DFT results

At the DFT-PBEsol level, PuSe2 (space group P4/nmm) shows a unit-cell parameter a of 4.040 Å, a lattice constant c of 8.065 Å, a D_calc of 10.14 g/cm^3 and a ⟨dNN⟩ of 2.909 Å. At the HSE12 level, Co5PtCu (space group I4mm) (+1.5% shear strain between [110] and [001]) shows a calculated band-gap energy of 0.0 eV.